Calculated properties

crystal, symmetry, system, method, remark, calculated energy band gap [eV]
Mo3Zn2N, P4132, "(001) surface, 10.1 Å film", HSE06, -, 0.00
PdAu2Al6(001), No. 71, 19.0 Å thick layer, HSE06, -, 0.00
CaCuTeF, No. 129, -, SOGGA11-X, -, 4.38
Sc3CoCu2, No. 123, -, MS-B86bl, -, 0.00
SrPb2F6, Immm, -, PBEsol, -, 4.43
La2Co3RhPt6, No. 12, -, HSE06, not the ground state; doubtful: the cell isn't fully relaxed, 0.00
ordered Ba0.75Sr0.25, No. 187, -, HSEsol, -, 0.00
lithium zinc phosphate(100), No. 82, 11.8 Å thick layer, HSE06, -, 5.67
MgAgF4(001), No. 14, 5.4 Å thick layer, HSE06, -, 0.00
VTi3C3N, R3m, "(11-20) surface, 6.0 Å film", HSE06, -, 0.00
Sc2Cu2Sn(100), No. 127, 7.1 Å thick layer, PBEsol, -, 0.00
SbP3S6, Pmc21, -, HSEsol, -, 1.02
AlGa2B3N6, No. 157, -, LAK, -, 4.68
Ba2AuSe(001), No. 63, 11.8 Å thick layer, HISS, -, 0.00
Hf2PtAu(010), No. 11, 8.7 Å thick layer, HSE06, -, 0.00
scandium monogermanide, -, "film with its surfaces parallel to the (001) planes, with a thickness of about 10 Å", r2SCAN-L, -, 0.00